DFT results

According to hybrid DFT (HSE06), Mo3Hg2I7Br (space group P-1, No. 2) has a calculated band-gap energy of 2.24 eV.
According to r2SCAN+rVV10, GaCuK2As2 (space group Ibam, No. 72) has a bulk modulus of 28 GPa.
According to DFT (r2SCAN), Cu2LiPS4 (space group Pmn21, No. 31) has a volume of 17.9 A^3/atom.
At the DFT (r2SCAN) level, LuTe2 (space group Pnnm, No. 58) shows a volume of 33.9 A^3/atom.
According to r2SCAN+rVV10, Mn3Y2Te3O18 (space group R-3c, No. 167) (remark: the magnetic order is undecided) has a magnetic moment per atom of 0.00 μB/atom.
According to DFT (r2SCAN), a MgLi2O2(102) slab (space group P42/nmc, No. 137) has an ionisation energy of 4.43 eV.
At the DFT (r2SCAN) level, AuCs3I2 (space group P-3m1, No. 164) shows a highest hole effective mass in any crystal direction of 3.95 mₑ, a splitting between the top two valence bands at the VBM of 0.80 eV, a minimum VB1–VB2 splitting over states near the VBM of 0.62 eV and an energy separation between the VBM and the opposite-spin valence band edge of 0.00 eV.
According to DFT (r2SCAN), the (010) surface of FeCo2Si3 (space group Cmmm) has a surface energy of 1.36 J m⁻².
At the r2SCAN+U level, a neutral Li vacancy in LiMg2NiO4 (space group C2/m) (Li-rich) shows an E_f of 3.81 eV.
According to r2SCAN+U+rVV10, Mn3Pb2O8 (space group R-3m, No. 166) (orbitals: Mn O Pb) has a Pb p-orbital character of the CBM in the freestanding monolayer of 9 %.
At the DFT (r2SCAN) level, Zr6Y2SrN9 (space group R-3m, No. 166) shows a shear modulus of elasticity of 148 GPa and a Young's modulus of elasticity of 360 GPa.
At the r2SCAN+rVV10 level, a SnPbK2Br2Cl4(001) slab (space group P21/c, No. 14) shows a surface energy of 0.22 J m⁻².